DFT results

At the r2SCAN+rVV10 level, W(110) on W2C(111) (ζ-Fe2N structure) shows a work of separation of 4.76 J/m², a W_adh (upper limit 2 × metal surface energy) of 4.76 J/m², a contact angle (CA) of 77.5 degrees and a film–substrate separation of 1.63 Å.
According to r2SCAN+rVV10, P-4m2 CdZnTe2(100) [zincblende (110)] on top of P213 FeSi(100), fit 4 has a work of separation of 1.15 J/m², a smallest cross-interface atomic separation of 2.43 Å and an interfacial dipole of 0.127 eV.
At the r2SCAN+rVV10 level, Pa-3 PdSb2(100) on top of Fm-3m CrN(100) (remark: this method failed a lab check: work of separation) shows a work of separation of 0.951 J/m².
At the r2SCAN+rVV10 level, Fm-3m Ca(100) on top of P-3m1 CaZn2As2(10-11) (remark: this method failed a lab check: work of separation) shows a work of separation of 1.35 J/m².
At the r2SCAN+rVV10 level, P4/mmm CoPt(101) on top of Pnma SrCaSn(100) (remark: this method failed a lab check: work of separation) shows a work of separation of 1.55 J/m².
At the r2SCAN+rVV10 level, P-3m1 PdTe2(0001) on top of Pnma YScO3(110) (remark: this method failed a lab check: work of separation) shows a work of separation of 0.483 J/m².
According to r2SCAN+rVV10, F-43m NiMnSb(100) on P63mc InN(11-20), fit 3 (remark: this method failed a lab check: work of separation) has a work of separation of 2.42 J/m².
At the r2SCAN+rVV10 level, P63/mmc Ru(0001) on top of Pnnm InS(010) (remark: this method failed a lab check: work of separation) shows a work of separation of 2.71 J/m².
According to r2SCAN+rVV10, I4/mmm Ba4As2O(110) on P63mc CdSe(10-10), fit 2 has a work of separation of 0.687 J/m², a smallest cross-interface atomic separation of 2.61 Å and an interfacial dipole of -2.33 eV.
At the r2SCAN+rVV10 level, P212121 BaSiO3(001) on top of Fm-3m SrSe(100) shows a work of separation of 0.800 J/m², a smallest cross-interface atomic separation of 2.49 Å and an interfacial dipole of -1.54 eV.
At the r2SCAN+rVV10 level, P-3m1 Ti2O(01-11) on top of P63/mmc Hf(0001) shows a work of separation of 3.53 J/m², a smallest cross-interface atomic separation of 2.35 Å and a work function of the film minus that of the substrate of -1.01 eV.
At the r2SCAN+rVV10 level, P63/mmc TiSe(10-10) on top of Pm-3m K3AuO(110) (remark: this method failed a lab check: work of separation) shows a work of separation of 0.335 J/m².